Simulation summary

## CuAlNBr (space group R3m)
rev-vdW-DF2 results
electronic density of states near the Fermi level (within about 0.2 eV): 0.385 states/eV per atom
⟨v_F⟩: 3.038 10⁵ m/s

## fcc Pd
DFT (PBE) results
electronic density of states near the Fermi level (within about 0.2 eV): 2.231 states/eV per atom
⟨v_F⟩: 2.781 10⁵ m/s
orientationally averaged unscreened plasma frequency: 7.034 eV
⟨ρλ⟩ (orientational average): 4.333 10⁻¹⁶ Ω m²
experiment: plasma energy = 5.67 eV (from infrared Drude fit, optical)

## KBiO3 (space group Pm-3m), on the lattice of KNbO3
rSCAN results
remark: doubtful
electronic density of states near the Fermi level (within about 0.2 eV): 0.150 states/eV per atom

## NiPd (space group P-6m2)
DFT (PBEsol) results
electronic density of states near the Fermi level (within about 0.2 eV): 1.948 states/eV per atom
spin polarization P close to the Fermi level: -81.61 %
shear modulus (VRH average): 63.41 GPa
Hill Young's modulus E_H: 172.5 GPa
C11: 297.2 GPa
C12: 162.3 GPa

## Hf2Ta3C5 (hafnium tantalum carbide) (space group C2/m, no. 12)
r2SCAN meta-GGA results
electronic density of states near the Fermi level (within about 0.2 eV): 0.247 states/eV per atom

## MoReS6 (molybdenum rhenium sulfide) (space group P4/m, no. 83)
DFT (PBEsol) results
electronic density of states near the Fermi level (within about 0.2 eV): 0.358 states/eV per atom

## intermetallic MnFeNi (space group Imm2, no. 44), (001)-plane biaxial strain: +2.4%
DFT (PBEsol) results
remark: doubtful: the average over energy may be far from the value at the Fermi level itself, and can even change the other way
electronic density of states near the Fermi level (within about 0.2 eV): 1.510 states/eV per atom

## layered perovskite Sr2MoO4 (space group I4/mmm)
DFT (PBE) results
electronic density of states near the Fermi level (within about 0.2 eV): 0.354 states/eV per atom

## Co5Ge2Si3 (space group P4/mmm, no. 123)
DFT-LDA results
electronic density of states near the Fermi level (within about 0.2 eV): 0.831 states/eV per atom
spin polarization P close to the Fermi level: -19.35 %
highest spin moment of any atom: 0.463 μB

## L11 NiCu
r2SCAN meta-GGA results
electronic density of states near the Fermi level (within about 0.2 eV): 0.795 states/eV per atom
⟨v_F⟩: 3.748 10⁵ m/s

## PbSi3C2Ge2 (space group Cmm2, no. 35)
MS2 results
electronic density of states near the Fermi level (within about 0.2 eV): 0.245 states/eV per atom

## intermetallic ZrNi4Ag (space group F-43m, no. 216), same cell size and shape as ZrNi4Zn
AM05 results
electronic density of states near the Fermi level (within about 0.2 eV): 0.637 states/eV per atom

## intermetallic TiPdZn2 (space group Fm-3m, no. 225)
DFT (PBEsol) results
electronic density of states near the Fermi level (within about 0.2 eV): 0.507 states/eV per atom
⟨v_F⟩: 3.112 10⁵ m/s

## CeRu2Si2 (cerium ruthenium silicide) (space group I4/mmm, no. 139)
DFT-LDA results
remark: doubtful
electronic density of states near the Fermi level (within about 0.2 eV): 0.990 states/eV per atom

## Fe (space group Fm-3m), +1.6% biaxial strain in the (001) plane, other dimensions held
r2SCAN meta-GGA results
remark: doubtful
electronic density of states near the Fermi level (within about 0.2 eV): 1.615 states/eV per atom
⟨v_F⟩: 3.732 10⁵ m/s

## GeSb2S4 (space group R-3m, no. 166), (0001)-plane biaxial strain: +0.5%
DFT-LDA results
remark: doubtful: it relaxed to a cell whose proportions differ from the given one's by over 8%
electronic density of states near the Fermi level (within about 0.2 eV): 0.397 states/eV per atom
strain energy: 0.440 meV/atom
average in-plane stress (tensile positive): 0.602 GPa

## WMoGe2Si2 (space group Amm2, no. 38), (001)-plane biaxial strain: +2%
r2SCAN meta-GGA results
remark: doubtful
electronic density of states near the Fermi level (within about 0.2 eV): 0.092 states/eV per atom

## intermetallic CoPdNi2 (space group I4/mmm, no. 139)
SCAN results
electronic density of states near the Fermi level (within about 0.2 eV): 1.175 states/eV per atom
⟨v_F⟩: 2.889 10⁵ m/s
spin polarization P close to the Fermi level: -76.58 %
highest spin moment of any atom: 2.123 μB

## intermetallic CoIrAl2 (space group Fm-3m, no. 225), same cell size and shape as LiIrAl2
DFT (PBE) results
electronic density of states near the Fermi level (within about 0.2 eV): 0.414 states/eV per atom
⟨v_F⟩: 3.938 10⁵ m/s
spin polarization P close to the Fermi level: 48.10 %
highest spin moment of any atom: 0.312 μB
orientationally averaged unscreened plasma frequency: 4.253 eV
⟨ρλ⟩ (orientational average): 16.30 10⁻¹⁶ Ω m²

## BaCrSb2 (barium chromium antimonide) (space group I4/mmm, no. 139), at p = 6 GPa
DFT (PBEsol) results
electronic density of states near the Fermi level (within about 0.2 eV): 0.693 states/eV per atom
highest spin moment of any atom: 2.955 μB

## Pd3Ir (space group C2/c), on the lattice of Pd3Ni
r2SCAN meta-GGA results
electronic density of states near the Fermi level (within about 0.2 eV): 1.321 states/eV per atom

## Sr2CrCoO6 (strontium chromium cobalt oxide) (space group P4/mmm, no. 123)
DFT (PBEsol) results
electronic density of states near the Fermi level (within about 0.2 eV): 0.653 states/eV per atom
spin polarization P close to the Fermi level: 33.37 %

## Nb5C2N3 (space group R-3m, no. 166), (0001)-plane biaxial strain: +2.4%
rSCAN results
electronic density of states near the Fermi level (within about 0.2 eV): 0.430 states/eV per atom

## Ti4C3N (space group R-3m, no. 166)
DFT (PBEsol) results
electronic density of states near the Fermi level (within about 0.2 eV): 0.209 states/eV per atom

## ZrC (zirconium carbide) (space group P63/mmc, no. 194)
SCAN results
electronic density of states near the Fermi level (within about 0.2 eV): 0.081 states/eV per atom

## PbSrTa2O6 (lead strontium tantalum oxide) (space group P4/mmm, no. 123), (110)-plane biaxial strain: -0.75%
r2SCAN meta-GGA results
electronic density of states near the Fermi level (within about 0.2 eV): 0.363 states/eV per atom
strain energy: 1.221 meV/atom
average in-plane stress (tensile positive): -1.953 GPa

## Hf3Zr3N4 (space group C2/m), +3% uniaxial strain along [001]
DFT (PBEsol) results
electronic density of states near the Fermi level (within about 0.2 eV): 0.427 states/eV per atom

## intermetallic LaVZn2 (space group P4/mmm, no. 123)
r2SCAN meta-GGA results
remark: not the ground state; doubtful
electronic density of states near the Fermi level (within about 0.2 eV): 0.679 states/eV per atom

## rock-salt YSb (space group Fm-3m, no. 225), at p = 6 GPa
LAK results
electronic density of states near the Fermi level (within about 0.2 eV): 0.119 states/eV per atom

## MoNbSe4 (molybdenum niobium selenide) (space group P-6m2, no. 187)
PBE+D3(BJ) results
electronic density of states near the Fermi level (within about 0.2 eV): 0.466 states/eV per atom

## 1T-TiSe2, (0001)-plane biaxial strain: -1%
vdW-DF-cx results
electronic density of states near the Fermi level (within about 0.2 eV): 0.292 states/eV per atom
⟨v_F⟩: 3.913 10⁵ m/s
strain energy: 2.027 meV/atom
average in-plane stress (tensile positive): -1.377 GPa

## AuNi2Sn (space group P-6m2), on the lattice of AuCu2Sn
r2SCAN meta-GGA results
electronic density of states near the Fermi level (within about 0.2 eV): 0.572 states/eV per atom
⟨v_F⟩: 4.324 10⁵ m/s